Computed values

1. an isolated pair of neutral C and Mo atoms, lowest electronic state found, relative to the separate atoms: scalar-relativistic ωB97M-V (remark: not checked against measurements) interaction potential at an internuclear distance of 0.4 Å 1001.6 eV, interaction potential at an internuclear distance of 0.45 Å 724.0 eV, interaction potential at an internuclear distance of 0.5 Å 536.7 eV, interaction potential at an internuclear distance of 0.6 Å 308.9 eV, interaction potential at an internuclear distance of 0.7 Å 179.8 eV, interaction potential at an internuclear distance of 0.8 Å 104.0 eV
2. an isolated pair of neutral Be and Ne atoms, lowest electronic state found, relative to the separate atoms: scalar-relativistic LDA (remark: not checked against measurements) interaction potential at an internuclear distance of 2 Å 0.359 eV, interaction potential at an internuclear distance of 2.2 Å 0.191 eV, interaction potential at an internuclear distance of 2.4 Å 0.086 eV, interaction potential at an internuclear distance of 2.6 Å 0.024 eV, interaction potential at an internuclear distance of 2.8 Å -0.008 eV, interaction potential at an internuclear distance of 3 Å -0.021 eV